fcc Cu Σ5(310)[001] symmetric tilt grain boundary with substitutional F, one F atom per 0.20 nm² of GB area, tension normal to the GB at 0 K, lateral lattice parameters fixed, 40-site bicrystal, minimum width 3.6 Å, GB spacing 12 Å by DFT (r2SCAN) (remark: not checked against measurements; usually a few % past an instability) → ideal tensile strength (the highest normal stress) 12.9 GPa